Relaxed structures from a DFT study of interstitial Li at the threading screw (c-type) dislocation in AlN (P63mc)

They can include metastable forms and reference structures, such as a clean host or a free molecule. Learned potentials proposed many of the starting structures, and made any amorphous part.

The defect in the dipole's cell (Al336LiN336, charge +1), relaxed in r2SCAN:
673
Lattice="17.0646 -18.8737 2.4891 20.2065 18.8737 -2.4891 0 0 9.9566" pbc="T T T"
N 26.647 11.692 -1.417
N 17.383 11.668 -1.318
N 15.838 14.329 -1.286
N 20.464 11.693 -1.198
N 23.556 11.702 -1.233
N 18.912 14.403 -1.084
Al 14.234 9.873 -1.014
N 22.01 14.407 -1.041
Al 26.672 9.893 -0.873
Al 15.803 7.213 -0.823
Al 25.105 7.214 -0.75
Al 17.357 9.873 -0.76
Al 15.802 12.528 -0.81
N 20.446 17.109 -0.783
Al 20.457 9.887 -0.65
Al 23.56 9.899 -0.69
Al 25.123 12.587 -0.673
Al 17.347 4.499 -0.562
Al 18.902 7.185 -0.649
Al 22.005 7.196 -0.625
Al 18.907 12.579 -0.612
Al 22.013 12.588 -0.568
Al 20.449 4.496 -0.475
Al 23.554 4.509 -0.531
Al 17.345 15.265 -0.491
Al 20.459 15.277 -0.377
Al 21.998 1.808 -0.239
N 34.325 1.801 -0.225
N 4.911 4.511 -0.106
Al 26.426 -0.85 0.117
Al 1.796 0.888 0.097
Al 4.896 0.888 0.093
Al 35.942 0.881 0.15
N 7.98 4.621 0.096
Al 14.114 -0.922 0.193
N 30.994 1.729 0.172
N 9.334 2.08 0.173
N 32.808 4.488 0.23
N 27.864 -2.099 0.28
Al 7.94 0.932 0.25
Al 32.745 0.877 0.298
N 9.6 7.215 0.403
Al 15.766 -3.58 0.488
Al 25.05 -3.597 0.507
Al 6.453 3.601 0.482
N 11.158 9.91 0.549
N 11.068 -4.498 0.599
Al 29.666 -1.399 0.564
N 11.159 4.507 0.587
N 29.777 -4.544 0.698
Al 11.063 1.503 0.671
N 29.692 4.529 0.679
Al 12.666 -3.525 0.822
Al 7.98 6.354 0.808
N 12.709 7.208 0.761
Al 26.583 -6.365 0.901
Al 28.074 -3.87 0.898
Al 31.278 3.557 0.924
Al 9.447 3.775 0.882
N 28.186 7.21 0.882
N 14.256 9.904 0.887
N 12.874 1.962 1.033
N 26.633 9.889 1.026
N 7.981 -4.478 1.057
N 31.397 -1.924 1.101
N 14.282 4.553 1.093
N 26.581 4.553 1.114
N 15.817 7.208 1.077
N 25.067 7.217 1.146
N 17.367 9.888 1.138
N 15.82 12.577 1.082
Al 11.134 -6.279 1.179
N 9.565 -1.729 1.223
Al 11.118 6.305 1.167
N 20.451 9.896 1.25
N 23.538 9.909 1.21
N 25.094 12.604 1.229
Al 9.576 -8.981 1.321
Al 29.743 -6.328 1.294
N 4.904 -4.469 1.349
N 28.085 1.914 1.27
N 17.346 4.471 1.338
Al 29.78 6.313 1.286
N 18.902 7.178 1.251
N 21.989 7.192 1.277
Al 12.672 8.998 1.323
N 18.911 12.603 1.288
N 22 12.608 1.332
N 20.44 4.473 1.426
N 23.527 4.496 1.371
N 17.367 15.306 1.404
Al 9.568 -3.61 1.511
N 6.431 -1.768 1.53
N 25.043 1.824 1.548
Al 28.224 9.001 1.469
Al 14.223 11.689 1.487
N 20.458 15.306 1.521
Al 8.021 -6.291 1.552
Al 31.318 -3.656 1.624
N 15.769 1.746 1.572
Al 12.704 3.681 1.556
Al 28.169 3.748 1.598
Al 14.236 6.341 1.575
Al 26.643 6.35 1.64
Al 15.789 9 1.626
N 3.35 -1.764 1.674
N 34.378 -1.753 1.659
N 18.878 1.767 1.659
N 21.978 1.775 1.661
Al 25.101 9.006 1.719
Al 26.656 11.664 1.667
Al 29.576 1.041 1.832
Al 17.335 6.291 1.81
Al 18.9 8.979 1.802
Al 22.002 8.994 1.835
Al 17.357 11.667 1.759
Al 23.558 11.693 1.846
Al 15.814 14.333 1.759
Al 6.473 -3.602 1.918
Al 15.772 3.603 1.909
Al 20.445 6.29 1.908
Al 23.546 6.31 1.857
Al 20.456 11.684 1.878
N 17.295 -0.932 1.982
N 20.402 -0.925 1.966
N 23.461 -0.921 1.989
N 26.311 -0.809 1.952
N 1.793 0.928 1.997
N 4.899 0.935 1.999
N 35.941 0.93 2.043
Al 25.089 3.644 1.955
Al 18.906 14.374 1.995
Al 22.011 14.381 2.036
Al 3.363 -3.595 2.081
N 14.092 -0.977 2.113
N 29.253 -0.679 2.133
N 7.946 0.947 2.115
Al 18.882 3.598 2.066
Al 21.99 3.604 2.077
Al 27.836 -1.757 2.219
Al 7.885 -0.88 2.224
Al 10.671 -0.708 2.205
Al 14.136 0.945 2.182
Al 26.559 0.969 2.192
N 32.744 0.962 2.209
N 18.86 -14.376 2.337
N 18.869 -3.614 2.25
N 21.98 -3.614 2.265
Al 32.746 -0.962 2.28
Al 4.896 -0.906 2.34
Al 17.314 0.908 2.327
Al 23.524 0.922 2.331
Al 20.459 17.07 2.29
N 15.729 -14.382 2.437
N 20.43 -6.298 2.433
N 15.752 -3.619 2.383
N 25.091 -3.585 2.413
Al 1.801 -0.906 2.384
Al 35.953 -0.91 2.386
Al 20.426 0.909 2.354
N 10.977 1.009 2.437
N 6.472 3.627 2.388
N 17.309 -11.692 2.518
N 20.424 -11.678 2.486
N 18.872 -8.992 2.518
N 17.318 -6.303 2.487
N 23.55 -6.294 2.53
N 23.524 -11.639 2.606
N 15.764 -9.005 2.632
N 21.983 -8.975 2.551
N 14.192 -11.685 2.698
N 25.107 -8.976 2.738
N 14.209 -6.338 2.689
N 12.638 -3.679 2.727
Al 15.736 -1.769 2.721
Al 18.855 -1.784 2.654
Al 21.941 -1.784 2.666
Al 3.352 1.785 2.679
N 9.552 3.703 2.741
N 8.026 6.333 2.707
N 26.659 -6.272 2.803
N 28.155 -3.523 2.783
Al 24.979 -1.751 2.778
Al 6.435 1.79 2.776
Al 34.401 1.764 2.806
N 31.294 3.703 2.809
Al 17.311 -15.294 2.885
Al 20.419 -15.292 2.859
N 12.644 -8.989 2.888
Al 20.423 -4.482 2.903
Al 18.874 -12.597 3.036
N 11.078 -11.672 3.002
Al 17.325 -4.482 2.96
Al 23.528 -4.476 2.984
Al 9.491 1.857 3.046
Al 4.907 4.49 2.969
Al 14.199 -15.301 3.065
Al 15.77 -12.599 3.142
Al 21.971 -12.582 3.081
Al 17.332 -9.9 3.145
Al 20.427 -9.886 3.107
Al 18.88 -7.187 3.066
Al 21.977 -7.174 3.093
N 11.087 -6.297 3.08
N 11.159 6.282 3.068
Al 23.518 -9.862 3.223
N 9.537 -8.981 3.219
Al 15.789 -7.207 3.191
N 29.774 -6.229 3.192
Al 14.242 -4.537 3.172
Al 7.976 4.528 3.227
N 29.743 6.318 3.188
N 12.713 8.974 3.223
Al 14.229 -9.892 3.328
Al 25.077 -7.176 3.28
Al 26.617 -4.451 3.285
Al 12.726 -1.956 3.313
Al 32.899 4.547 3.274
Al 12.665 -12.587 3.389
N 9.426 -3.718 3.38
Al 31.443 1.979 3.391
N 28.194 9.002 3.368
N 14.281 11.664 3.383
Al 26.636 -9.869 3.477
Al 12.681 -7.197 3.477
N 7.96 -6.322 3.453
N 31.354 -3.535 3.544
N 12.672 3.526 3.453
N 28.099 3.774 3.462
N 14.252 6.271 3.469
N 26.609 6.35 3.54
Al 9.566 7.196 3.473
N 15.816 8.97 3.524
Al 11.126 -9.885 3.627
Al 28.189 -7.169 3.594
N 25.083 9.007 3.619
Al 11.127 9.887 3.629
N 26.639 11.68 3.568
N 15.884 14.333 3.645
Al 11.103 -4.508 3.665
N 29.682 1.375 3.705
Al 11.075 4.498 3.684
N 17.354 6.263 3.709
N 18.918 8.965 3.701
N 22.004 8.983 3.736
N 17.391 11.657 3.654
N 23.554 11.706 3.746
Al 9.571 -7.198 3.838
Al 29.708 -4.431 3.784
N 6.431 -3.569 3.827
N 10.966 -1.366 3.799
N 15.791 3.56 3.8
Al 29.778 4.538 3.769
N 20.453 6.267 3.808
N 23.542 6.278 3.759
N 20.468 11.688 3.779
Li 29.214 -0.462 3.948
N 25.096 3.573 3.864
Al 12.664 7.186 3.851
N 18.931 14.391 3.896
N 22.018 14.407 3.937
N 3.343 -3.567 3.981
N 18.894 3.568 3.965
N 21.996 3.567 3.977
Al 28.219 7.219 3.952
Al 14.234 9.869 3.966
N 7.905 -0.861 4.071
N 26.641 0.837 4.058
N 14.13 0.866 4.096
Al 14.201 4.483 4.147
Al 26.664 9.888 4.11
Al 7.971 -4.586 4.173
Al 9.289 -2.049 4.205
N 4.883 -0.872 4.239
N 32.819 -0.867 4.206
N 17.317 0.875 4.22
N 23.558 0.871 4.235
Al 28.006 2.062 4.181
Al 26.615 4.609 4.238
Al 15.781 7.181 4.154
Al 25.089 7.232 4.233
Al 17.354 9.861 4.216
Al 15.821 12.527 4.156
N 20.477 17.108 4.191
N 1.798 -0.874 4.282
N 35.97 -0.869 4.28
N 20.444 0.877 4.254
Al 12.461 1.764 4.252
Al 18.893 7.177 4.328
Al 20.454 9.882 4.328
Al 23.554 9.904 4.29
Al 25.122 12.59 4.306
Al 4.906 -4.495 4.428
Al 17.32 4.487 4.414
Al 21.998 7.192 4.355
Al 18.913 12.57 4.368
Al 22.013 12.589 4.411
Al 20.442 4.49 4.503
Al 23.55 4.498 4.451
Al 17.376 15.257 4.488
Al 31.438 -1.987 4.602
N 15.81 -1.825 4.616
N 18.903 -1.812 4.553
N 22.034 -1.811 4.566
N 3.38 1.813 4.58
Al 15.713 1.799 4.592
Al 20.472 15.276 4.599
Al 6.436 -1.802 4.667
N 25.238 -1.798 4.686
Al 34.417 -1.807 4.696
N 6.517 1.813 4.677
Al 18.873 1.802 4.728
Al 22.001 1.801 4.742
Al 25.129 1.781 4.662
N 34.46 1.822 4.7
N 17.308 -15.261 4.784
N 20.424 -15.259 4.76
N 20.455 -4.497 4.804
Al 3.353 -1.803 4.759
N 18.876 -12.577 4.936
N 17.337 -4.507 4.859
N 23.597 -4.49 4.888
N 9.699 1.859 4.903
N 4.937 4.5 4.872
N 14.188 -15.26 4.958
N 15.759 -12.577 5.041
N 21.988 -12.565 4.982
N 17.33 -9.897 5.045
N 20.439 -9.88 5.008
N 18.889 -7.194 4.967
N 22.007 -7.18 4.994
Al 20.456 -0.886 5.044
N 23.551 -9.864 5.122
N 15.791 -7.227 5.09
N 14.27 -4.613 5.068
N 12.916 -2.073 5.145
Al 17.353 -0.884 5.053
Al 23.592 -0.88 5.077
Al 1.826 0.888 5.076
Al 4.937 0.885 5.082
Al 36.009 0.886 5.126
N 8.057 4.517 5.117
Al 17.311 -17.091 5.189
N 14.212 -9.877 5.226
N 25.133 -7.177 5.176
N 26.778 -4.452 5.183
Al 26.875 -0.969 5.247
Al 14.31 -0.926 5.219
Al 8.129 0.926 5.18
N 31.602 2.1 5.201
N 32.91 4.617 5.175
N 12.654 -12.534 5.28
Al 18.895 -3.58 5.328
Al 22.008 -3.581 5.34
Al 32.976 0.942 5.346
Al 18.873 -14.393 5.414
N 26.674 -9.881 5.374
N 12.652 -7.201 5.379
Al 15.796 -3.595 5.449
N 28.739 -1.668 5.444
N 9.611 7.193 5.37
Al 15.772 -14.395 5.514
N 11.095 -9.879 5.526
N 28.251 -7.196 5.489
Al 20.439 -6.277 5.511
Al 25.138 -3.583 5.504
Al 6.478 3.582 5.476
N 11.159 9.873 5.528
Al 17.333 -11.697 5.596
Al 20.427 -11.686 5.563
Al 18.885 -8.986 5.595
Al 21.98 -8.973 5.631
Al 17.343 -6.286 5.561
Al 23.546 -6.274 5.613
N 11.091 -4.497 5.564
Al 11.188 -1.496 5.648
N 11.18 4.5 5.577
Al 23.515 -11.665 5.692
Al 15.798 -9.001 5.712
N 9.541 -7.192 5.739
N 29.867 -4.512 5.693
Al 29.895 1.509 5.651
N 29.764 4.511 5.674
N 12.708 7.185 5.747
Al 14.239 -11.67 5.773
Al 25.088 -8.978 5.812
Al 14.272 -6.345 5.782
Al 9.58 3.529 5.803
Al 8.017 6.293 5.778
Al 26.666 -6.274 5.862
Al 12.804 -3.768 5.855
N 28.194 7.215 5.853
N 14.267 9.867 5.864
Al 12.684 -8.987 5.966
Al 28.314 -3.524 5.976
N 9.377 -1.954 6.016
N 28.074 1.963 6.017
Al 31.462 3.756 5.986
N 14.271 4.481 6.029
N 15.815 7.179 6.05
N 26.647 9.908 6.009
Al 11.133 -11.664 6.088
Al 11.134 -6.294 6.144
N 7.969 -4.543 6.077
N 26.616 4.563 6.137
N 25.079 7.22 6.132
N 17.378 9.86 6.115
N 15.859 12.516 6.055
N 12.686 1.736 6.193
Al 11.115 6.28 6.157
N 18.909 7.169 6.228
N 20.459 9.89 6.229
N 23.545 9.911 6.19
N 25.107 12.615 6.205
Al 9.578 -8.981 6.297
Al 29.756 -6.308 6.271
N 4.905 -4.463 6.328
N 17.35 4.47 6.316
N 23.549 4.474 6.349
Al 29.786 6.317 6.255
N 21.999 7.185 6.256
Al 12.677 8.975 6.301
N 18.923 12.591 6.269
N 22.01 12.608 6.311
N 31.505 -1.875 6.432
N 20.453 4.467 6.404
Al 28.232 9.008 6.446
N 17.383 15.287 6.394
Al 9.547 -3.672 6.537
N 15.82 1.772 6.496
Al 12.682 3.615 6.484
Al 14.232 6.292 6.528
Al 14.248 11.646 6.457
N 20.472 15.305 6.498
Al 8.015 -6.331 6.555
N 34.479 -1.777 6.594
N 6.481 -1.739 6.563
N 25.144 1.741 6.565
N 18.903 1.766 6.63
N 22.016 1.762 6.644
Al 28.195 3.683 6.569
Al 26.659 6.355 6.632
Al 15.795 8.973 6.599
Al 26.681 11.696 6.645
Al 31.384 -3.733 6.67
N 3.371 -1.761 6.66
Al 25.111 9.014 6.699
Al 17.378 11.634 6.739
Al 17.341 6.286 6.788
Al 23.56 6.298 6.832
Al 18.91 8.968 6.781
Al 22.011 8.99 6.813
Al 23.571 11.698 6.823
Al 15.87 14.251 6.775
Al 6.48 -3.597 6.897
Al 29.966 -0.965 6.914
N 20.45 -0.927 6.942
Al 15.78 3.605 6.886
Al 25.119 3.605 6.916
Al 20.454 6.285 6.886
Al 20.468 11.679 6.857
N 17.348 -0.931 6.958
N 23.563 -0.94 6.96
N 1.822 0.929 6.977
N 4.944 0.937 6.978
N 35.991 0.931 7.031
Al 18.893 3.597 7.04
Al 18.924 14.367 6.972
Al 22.025 14.383 7.014
N 17.333 -17.059 7.088
Al 3.371 -3.592 7.064
N 14.305 -0.94 7.083
N 8.152 0.983 7.1
Al 22.006 3.595 7.056
N 18.889 -3.614 7.228
N 22.003 -3.621 7.238
N 26.742 -1.01 7.172
Al 8.115 -0.94 7.17
Al 11.572 0.723 7.175
Al 14.363 0.886 7.192
Al 26.764 0.94 7.171
N 32.951 0.927 7.197
N 18.88 -14.375 7.315
Al 4.936 -0.903 7.323
Al 32.991 -0.904 7.301
N 30.018 0.783 7.284
Al 17.355 0.909 7.299
Al 20.452 0.907 7.329
Al 23.572 0.903 7.311
Al 20.475 17.069 7.273
N 15.768 -14.365 7.413
N 20.438 -6.301 7.411
N 25.119 -3.653 7.39
N 15.778 -3.621 7.354
N 11.277 -0.994 7.408
Al 1.825 -0.904 7.365
Al 36.004 -0.909 7.373
N 6.492 3.622 7.372
N 17.324 -11.684 7.496
N 20.436 -11.684 7.464
N 18.88 -8.992 7.496
N 21.99 -8.989 7.53
N 17.329 -6.303 7.462
N 23.551 -6.311 7.511
N 23.546 -11.677 7.587
N 15.776 -8.991 7.612
Al 18.891 -1.784 7.633
Al 21.987 -1.789 7.635
N 14.223 -11.643 7.674
N 25.104 -9.009 7.708
N 26.659 -6.362 7.749
N 14.227 -6.323 7.682
N 12.698 -3.694 7.714
Al 15.813 -1.786 7.741
Al 25.08 -1.803 7.7
Al 3.379 1.786 7.655
Al 6.506 1.772 7.712
N 9.608 3.684 7.708
N 8.036 6.339 7.67
Al 20.437 -15.293 7.837
N 28.222 -3.752 7.849
Al 34.452 1.782 7.826
Al 17.335 -15.291 7.864
N 12.65 -8.977 7.866
Al 17.34 -4.486 7.935
Al 20.435 -4.484 7.881
N 31.313 3.589 7.867
Al 14.24 -15.276 8.022
Al 18.883 -12.596 8.015
N 11.095 -11.655 7.991
Al 18.886 -7.188 8.045
N 11.092 -6.271 8.046
Al 23.53 -4.493 7.97
Al 12.758 -1.848 8.016
Al 4.917 4.48 7.951
Al 15.785 -12.586 8.118
Al 21.981 -12.596 8.062
Al 17.338 -9.896 8.125
Al 20.431 -9.892 8.086
Al 21.978 -7.187 8.072
Al 31.299 1.708 8.113
N 11.162 6.301 8.059
Al 23.523 -9.892 8.198
N 9.543 -8.962 8.198
Al 15.801 -7.199 8.179
Al 25.071 -7.218 8.245
N 29.79 -6.335 8.171
Al 26.599 -4.579 8.226
Al 14.273 -4.52 8.2
Al 8.003 4.538 8.156
N 29.739 6.278 8.154
N 12.712 8.983 8.201
Al 14.241 -9.869 8.31
Al 9.519 1.961 8.295
Al 32.9 4.483 8.299
N 28.199 8.989 8.345
Al 12.711 -12.525 8.379
N 8.001 -6.263 8.45
N 9.58 -3.516 8.435
Al 28.102 -2.014 8.369
N 12.823 3.724 8.354
N 14.291 6.327 8.43
N 14.27 11.663 8.361
Al 26.633 -9.897 8.452
Al 12.685 -7.184 8.451
N 31.45 -3.8 8.514
N 28.176 3.557 8.476
N 26.641 6.306 8.526
Al 9.566 7.195 8.457
N 15.824 8.989 8.501
Al 11.129 -9.869 8.608
Al 28.185 -7.216 8.574
Al 11.145 4.51 8.643
N 25.095 8.998 8.596
Al 11.12 9.877 8.606
Al 11.176 -4.49 8.662
N 29.839 -1.455 8.703
Al 29.795 4.496 8.745
N 17.365 6.275 8.691
N 23.548 6.28 8.731
N 18.92 8.972 8.681
N 22.007 8.986 8.713
Al 9.588 -7.179 8.829
Al 29.775 -4.566 8.762
N 6.462 -3.554 8.788
N 11.281 1.376 8.774
N 15.819 3.575 8.796
N 25.089 3.578 8.813
N 20.459 6.271 8.786
Al 12.68 7.2 8.817
N 18.908 3.571 8.94
Al 28.231 7.204 8.94
N 3.362 -3.565 8.962
N 14.341 0.867 9.04
N 22.001 3.572 8.955
Al 8.053 -4.477 9.131
N 8.124 -0.859 9.085
N 26.682 0.877 9.095
Al 14.28 4.59 9.146
Al 31.54 -2.066 9.194
Al 9.793 -1.758 9.241
N 4.937 -0.87 9.216
N 32.943 -0.886 9.154
N 17.364 0.875 9.199
N 20.449 0.876 9.229
N 23.552 0.87 9.209
Al 12.959 2.054 9.177
Al 26.648 4.539 9.186
N 1.816 -0.876 9.264
N 35.986 -0.879 9.274
Al 4.937 -4.484 9.404
Al 28.186 1.911 9.373
N 18.854 -1.813 9.533
N 21.949 -1.821 9.531
N 24.991 -1.857 9.571
Al 6.541 -1.794 9.583
N 15.723 -1.811 9.643
N 3.346 1.814 9.554
N 6.439 1.83 9.608
Al 15.813 1.807 9.632
Al 25.1 1.841 9.611
N 20.436 -15.259 9.737
Al 3.385 -1.8 9.73
Al 34.438 -1.816 9.715
Al 18.897 1.807 9.714
N 17.32 -15.259 9.765
N 17.303 -4.503 9.838
N 20.421 -4.503 9.781
N 14.205 -15.261 9.928
N 18.875 -12.576 9.915
N 18.871 -7.194 9.946
N 23.528 -4.517 9.87
N 12.542 -1.855 9.874
N 15.759 -12.575 10.019
N 21.988 -12.575 9.962
N 17.319 -9.89 10.025
N 20.43 -9.885 9.986
N 21.981 -7.193 9.971
Al 17.303 -0.882 10.043
Al 20.405 -0.886 10.022
Al 23.473 -0.89 10.044
N 23.535 -9.883 10.096
N 15.761 -7.202 10.076
N 25.079 -7.239 10.147
N 26.571 -4.645 10.118
N 14.187 -4.516 10.091
Al 17.336 -17.088 10.173
N 14.202 -9.884 10.21
N 12.649 -12.58 10.28
N 12.636 -7.196 10.349
Al 18.867 -3.581 10.307
Al 21.963 -3.585 10.32
Al 18.88 -14.392 10.393
N 26.663 -9.889 10.355
Al 15.776 -14.391 10.489
Al 20.426 -11.689 10.542
N 11.091 -9.889 10.506
N 28.215 -7.21 10.481
Al 17.326 -6.281 10.545
Al 20.422 -6.28 10.489
Al 17.329 -11.693 10.574
Al 18.877 -8.986 10.574
Al 21.97 -8.981 10.607
Al 23.518 -6.293 10.585
Al 23.516 -11.675 10.662
Al 15.782 -8.991 10.693
N 9.543 -7.188 10.726
Al 14.232 -11.684 10.758
Al 25.066 -9.008 10.792
Al 14.228 -6.294 10.754
Al 12.677 -8.984 10.945
Al 11.125 -11.682 11.061
N 17.286 -17.064 12.074
